According to r2SCAN+rVV10, a random alloy of Sr0.75Ca2.25SiO [Pnma] has a mean separation between nearest-neighbor strontium and oxygen atoms of 2.49 angstrom and a mean separation between nearest-neighbor calcium and oxygen atoms of 2.37 angstrom. According to r2SCAN, a substitutionally disordered alloy of GaxSc1−xTaO4 (x = 0.75) [No. 13] has a mean separation between nearest-neighbor gallium and oxygen atoms of 2.00 angstrom and a mean separation between nearest-neighbor scandium and oxygen atoms of 2.09 angstrom. At the r2SCAN+rVV10 level, a substitutionally disordered alloy of LaCoxRu1−xSi (x = 0.75) [No. 129] shows a mean separation between nearest-neighbor cobalt and silicon atoms of 2.33 angstrom and a mean separation between nearest-neighbor ruthenium and silicon atoms of 2.39 angstrom. According to r2SCAN, a substitutionally disordered alloy of CdxMg1−xSiAs2 (x = 0.643) [No. 122] has a mean separation between nearest-neighbor cadmium and arsenic atoms of 2.65 angstrom and a mean separation between nearest-neighbor magnesium and arsenic atoms of 2.61 angstrom. At the r2SCAN level, a random alloy of Hf0.125Zr0.875SiO4 [I41/amd] shows a mean separation between nearest-neighbor hafnium and oxygen atoms of 2.19 angstrom and a mean separation between nearest-neighbor zirconium and oxygen atoms of 2.21 angstrom. At the r2SCAN+rVV10 level, a random alloy of Zn0.733Cr0.267Te [F-43m] shows a mean separation between nearest-neighbor zinc and tellurium atoms of 2.64 angstrom and a mean separation between nearest-neighbor chromium and tellurium atoms of 2.69 angstrom. At the r2SCAN+U level, a substitutionally disordered alloy of LaTixCo1−xO3 (x = 0.5) [No. 62] shows a mean separation between nearest-neighbor titanium and oxygen atoms of 1.97 angstrom and a mean separation between nearest-neighbor cobalt and oxygen atoms of 2.09 angstrom. According to r2SCAN+rVV10, a random alloy of HgS0.738Te0.262 [P3221] has a mean separation between nearest-neighbor mercury and sulfur atoms of 2.40 angstrom and a mean separation between nearest-neighbor mercury and tellurium atoms of 2.66 angstrom.